Simulation summary

When the reaction [C5H7O2]* + Hf(NMe2)4 → NMe2* + [C5H7O2]Hf(NMe2)3* (Hf(NMe2)4 = tetrakis(dimethylamido)hafnium) at a full inhibitor layer of acetylacetone (enol) (bound by Hacac → C5H7O2* + ½ H2; 2.7 per nm²) on bare cobalt(0001) (A = 1.47 nm², P = 10 Pa) is calculated with transition-state theory on r²SCAN+rVV10 (remark: not checked against measurements; a higher saddle may lie on the way; an unconfirmed saddle; with estimated vibrations), the log10 of the attempt frequency for reaction from the adsorbed state in s⁻¹ at 250 °C is 9.9 and the log10 k_fwd (k_fwd in s⁻¹, adsorbed reactant) at 250 °C is -17.9.